r²SCAN with HSE06's shift gives amorphous Ge<sub>38</sub>Sb<sub>15</sub>Se<sub>26</sub>Te<sub>21</sub> (remark: a learned potential made the glass; this method failed a lab check: Tauc gap, between like materials) a calculated band gap energy by the Tauc method of 0.661 eV.
r²SCAN with HSE06's shift gives amorphous Ge27S40Se33 (remark: a learned potential made the glass) a refractive index at 1550 nm of 2.211.
r²SCAN with HSE06's shift gives amorphous In<sub>2</sub>O<sub>3</sub>-GeO<sub>2</sub>-SnO<sub>2</sub> (20.6 mol% GeO<sub>2</sub> and 20.6 mol% SnO<sub>2</sub>, balance In<sub>2</sub>O<sub>3</sub>) (remark: a learned potential made the glass) a refractive index at 633 nm of 2.103.
r²SCAN with HSE06's shift predicts that amorphous Ta<sub>2</sub>O<sub>5</sub>-Al<sub>2</sub>O<sub>3</sub> (47 mol% Al<sub>2</sub>O<sub>3</sub>, balance Ta<sub>2</sub>O<sub>5</sub>) (remark: a learned potential made the glass) has a calculated band gap energy by the Tauc method of 4.89 eV and a refractive index at 633 nm of 1.915.